DFT results

Ti [#229]
functional: MEAM (force field)
total energy with respect to the P6/mmm structure: 16.96 meV/atom

Nb
functional: GFN1-xTB (tight binding)
total energy with respect to the P6/mmm structure: -129.9 meV/atom

WS₃ [#113]
functional: DFT (PBE)
total energy with respect to the P6/mmm structure: -183.8 meV/atom

CaAl₂ [#191], initialized in the P3̄m1 phase
functional: rSCAN
remark: doubtful: it includes the strain energy of another functional's geometry
total energy with respect to the P6/mmm structure: 0.98 meV/atom